First-principles data

Within r²SCAN molecular dynamics, the recoil ejection of GeH2 from the surface of (100)-oriented Si0.5Ge0.5 (2×1 reconstruction, starting termination of one H per dimer atom, subsequent HCl uptake of 3.3 nm⁻²) (single trajectory, recoil energy 5.147 eV, whole GeH2 group kicked along the outward surface normal, 2 Ge–Ge bonds to the surface, group's Ge atom 3.37 Å below the topmost atom, 1.22 nm² cell, 0 K) is found to have a kinetic energy of the GeH2 along the normal (at 16.19 fs) of 4.16 eV, a kinetic energy of the GeH2 along the normal (at 31.59 fs) of 2.70 eV, a kinetic energy of the GeH2 along the normal (at 53.43 fs) of 1.24 eV, a kinetic energy of the GeH2 along the normal (at 92.95 fs) of 0.34 eV, a kinetic energy of the GeH2 along the normal (at 147.29 fs) of 0.39 eV and a kinetic energy of the GeH2 along the normal (at 197.07 fs) of 0.35 eV.